Simulation summary

We ran PBEsol on Si: the Si(001) surface with 1 C and 2 O added, structure b9dd57 and found that its energy relative to the starting structure is -0.41 eV.